Crystal, System, Functional, Remark, Result
regular Si atom (as a self-trapping site) near the interface of amorphous HfO2 on amorphous SiO2, "at a depth of 2.9 Å in amorphous SiO2 from interface 1, 4-fold coordinated by O", HSE06 hybrid DFT, one site in one model, net spin magnetic moment in charge state -2 0.00 Bohr magnetons
Hf on Si's site near the interface of SiO2 on Si(001) (model 3), "at a depth of 1.7 Å in amorphous SiO2 from interface 2, 4-fold coordinated by O", HSE06 hybrid DFT, one site in one model, "net spin magnetic moment in charge state 0 0.00 Bohr magnetons; shortest bond length of the Hf atom, to O, charge state 0 1.896 Å; q_IAO(Hf), charge state 0 1.65 e"
V_O–N complex near the a-ZrO2/a-Al2O3 interface, "0.1 Å deep in a-Al2O3, measured from interface 1", HSE06 hybrid DFT, one site in one model; the defect moves or rebonds away from this site; its depth differs with its charge, "net spin magnetic moment in charge state +5 0.00 Bohr magnetons; shortest bond length of the N atom, to O, charge state +5 1.192 Å; q_IAO(N), charge state +5 0.36 e"
Si dangling bond (backed by three N) with added Cl near the interface of SiO2 on Si3N4 (model 2), "2.3 Å deep in a-Si3N4, measured from interface 1", HSE06 hybrid DFT, one site in one model, "net spin magnetic moment in charge state 0 0.00 Bohr magnetons; shortest bond length of the Cl atom, to Si, charge state 0 2.028 Å; q_IAO(Cl), charge state 0 -0.25 e"
O vacancy with added N near the Al2O3/Al0.25Ga0.75N(0001) interface, 0.8 Å from the Ga-face Al0.25Ga0.75N (0001) interface (interface 1) into the amorphous Al2O3, HSE06 hybrid DFT, one site in one model, "net spin magnetic moment in charge state +1 0.00 Bohr magnetons; shortest bond length of the N atom, to N, charge state +1 1.593 Å; q_IAO(N), charge state +1 -0.66 e"
near-interface V_O at the 4H-SiC(1-100)/SiO2 interface, "at a depth of 0.4 Å in amorphous SiO2 from interface 1, 2-fold coordinated by Si", HSE06 hybrid DFT, one site in one model, net spin magnetic moment in charge state 0 0.00 Bohr magnetons; smallest Si-Si interatomic distance across the vacant site (charge state 0) 2.47 Å
interstitial O near the interfaces of HfO2 on an interfacial SiO2 layer on Si(110), "SiO2 on the top face of Si(110), in the amorphous SiO2 1.1 Å from interface 1, 2-fold Si-coordinated at charge 0, 2-fold at charge -2", HSE06 hybrid DFT, one site in one model; its rebonding leaves an atom further out short of a bond, "net spin magnetic moment in charge state -1 1 Bohr magnetons; shortest bond length of the O atom, to Si, charge state -1 1.630 Å; q_IAO(O), charge state -1 -0.92 e; highest Hirshfeld atomic spin density, on Si, q = -1 0.47 Bohr magnetons"
SiO2/Si0.75Ge0.25(001) interface with the Si0.75Ge0.25 strained to Si, "Si dangling bond (backed by two Si and one Ge, a model of the Pb1 centre) with added S near the interface, in the Si0.75Ge0.25, 1.0 Å away from interface 1", HSE06 hybrid DFT, one site in one model; the passivant also bonds to other atoms; its rebonding leaves an atom further out short of a bond; its depth differs with its charge, "net spin magnetic moment in charge state 0 1 Bohr magnetons; shortest bond length of the S atom, to Si, charge state 0 2.097 Å; q_IAO(S), charge state 0 -0.39 e; highest Hirshfeld atomic spin density, on Ge, q = 0 0.51 Bohr magnetons"